DFT results

* monoclinic InTeSe [P2₁/c, #14]: a photodiode's simulation (drift-diffusion, with HSE06's gap and carriers and r²SCAN+rVV10's spectrum) product of 3 dB bandwidth and QE 0.00 GHz, QE at 940 nm 0.00 %
* monoclinic AlLaSr₂Ge₂O₉ [C2/c, #15]: a photodiode's simulation (drift-diffusion, with HSE06's gap and AMSET on r²SCAN's bands) product of 3 dB bandwidth and QE 0.00 GHz, QE at 248 nm 0.00 %
* β-GaS [P63/mmc]: a photodiode's simulation (drift-diffusion, with HSE06's gap and AMSET on r²SCAN's bands) product of 3 dB bandwidth and QE 0.00 GHz, QE at 530 nm 0.00 %